Task: estimate the r²SCAN result for the oxygen vacancy near the interface between Al2O3 and As-terminated GaAs(001) (5.9 Å into the amorphous Al2O3 from interface 1, the upper As-terminated (001) face of GaAs against Al2O3, at a site bonded to 3 Al) (remark: one site in one model; one charge is only metastable; includes a wider rearrangement of the stack; not converged with the cell's size; a lower structure may be missing; the same calculation in HSE06 missed its lab check).
Answer: (+2/0) charge transition level above the VBM of GaAs -0.83 eV